Simulation summary

compound, symmetry, method, vibrational Helmholtz free energy at 50 K [meV per atom], vibrational Helmholtz free energy at 100 K [meV per atom], vibrational Helmholtz free energy at 200 K [meV per atom], vibrational Helmholtz free energy at 298 K [meV per atom], vibrational Helmholtz free energy at 600 K [meV per atom], vibrational Helmholtz free energy at 1000 K [meV per atom]
K3GdSi2O7, P63/mcm, r²SCAN, 69, 66, 53, 33, -65, -249
Ca₆RuO₈ (calcium ruthenium oxide), Fm3̄m, r²SCAN, 59, 58, 50, 34, -52, -224
MgZnTe₂ (magnesium zinc telluride), Pmn2₁, r2SCAN+rVV10, 25, 19, -6, -42, -195, -459
Mg₃HgS₄ (magnesium mercury sulfide), P4̄3m, r²SCAN, 41, 37, 21, -6, -127, -346
luzonite Cu₃AsS₄, -, r²SCAN, 36, 33, 15, -12, -139, -365
SrLa₂ZrO₆ (strontium lanthanum zirconium oxide), R3, r²SCAN, 52, 50, 37, 17, -86, -280
margarosanite (Ca₂PbSi₃O₉), -, r²SCAN, 82, 80, 72, 56, -24, -184
AgCd2GaS4, I-42m, r²SCAN, 33, 28, 6, -26, -166, -410
Zr₅Pb₃O (zirconium lead oxide), P6₃/mcm, r²SCAN, 27, 22, 0.0, -33, -178, -430
Ba2TeS, R-3m, r2SCAN+rVV10, 18, 11, -18, -59, -228, -512
Ti₄O₅ (titanium oxide), I4/m, r2SCAN+U, 67, 66, 60, 47, -30, -188
LiDyS₂ (lithium dysprosium sulfide), R3̄m, r²SCAN, 35, 32, 15, -12, -137, -362
Rb₂CuBr₃ (rubidium copper bromide), Pnma, r2SCAN+rVV10, 14, 6, -28, -73, -256, -559
BaSrTe₂ (barium strontium telluride), P4/mmm, r2SCAN+rVV10, 15, 6, -26, -70, -250, -550
Cs2SrPuO6, Fm-3m, r²SCAN, 45, 41, 24, -3, -124, -342
alpha-UOF₄, -, r²SCAN, 49, 45, 27, 0.0, -121, -338